First-principles data

Formula & Case & Theory & Remark & +2/+1 trap level above the valence band edge of amorphous InGaZnO$_4$ [eV] \\
\hline
V_O + H near the interface of a-SiO$_2$ on a-InGaZnO$_4$ & 2.2 Å into the amorphous InGaZnO4 from interface 1 & r²SCAN & one site in one model; a metastable level in HSE06; the glass itself may hold the carrier; the passivant doesn't stay bonded at the defect; includes a wider rearrangement of the stack; its depth differs with its charge; the same calculation in HSE06 missed its lab check & 0.62 \\